Simulation summary

wurtzite GaN [P63mc], interstitial N, charge +1, spin 1, about Cs symmetry, nucleus: N with 1 N at 1.26 Å and 2 Ga at 1.96 Å, part of the defect and with the most spin, mean of 2 alike / DFT-HSE06 / ¹⁴N principal hyperfine coupling constant (smallest in magnitude): 9.29 MHz / ¹⁴N A-tensor eigenvalue of intermediate magnitude: -10.7 MHz / ¹⁴N HFC tensor principal value of greatest magnitude: 37.8 MHz / core-polarization contribution to the ¹⁴N isotropic hyperfine coupling constant: -22.1 MHz
β-silicon nitride, C_Si–C_Si pair, charge -1, spin 1/2, about C1 symmetry, nucleus: N with 1 C at 1.45 Å and 2 Si at 1.75 to 1.77 Å, 1.45 Å from the atom with the most spin / DFT-HSE06 (remark: this charge is never the stable one) / ¹⁴N principal hyperfine coupling constant (smallest in magnitude): -0.65 MHz / ¹⁴N A-tensor eigenvalue of intermediate magnitude: -0.88 MHz / ¹⁴N HFC tensor principal value of greatest magnitude: 11.8 MHz / core-polarization contribution to the ¹⁴N isotropic hyperfine coupling constant: -3.07 MHz
Si2N2O [Cmc21], vacancy of O next to a vacancy of Si, charge -3, spin 1/2, about C1 symmetry, nucleus: N with 3 Si at 1.72 to 1.74 Å, 1.74 Å from the atom with the most spin / DFT-HSE06 / ¹⁴N principal hyperfine coupling constant (smallest in magnitude): 19.9 MHz / ¹⁴N A-tensor eigenvalue of intermediate magnitude: 20.2 MHz / ¹⁴N HFC tensor principal value of greatest magnitude: 29.7 MHz / core-polarization contribution to the ¹⁴N isotropic hyperfine coupling constant: -2.69 MHz
wurtzite aluminum nitride [P6_3mc], V_N, charge 0, spin 1/2, about Cs symmetry, nucleus: N with 4 Al at 1.88 to 1.90 Å, 4.82 Å from the atom with the most spin, mean of 2 alike / DFT-HSE06 / ¹⁴N principal hyperfine coupling constant (smallest in magnitude): 13.4 MHz / ¹⁴N A-tensor eigenvalue of intermediate magnitude: 13.5 MHz / ¹⁴N HFC tensor principal value of greatest magnitude: 18.1 MHz / core-polarization contribution to the ¹⁴N isotropic hyperfine coupling constant: -1.19 MHz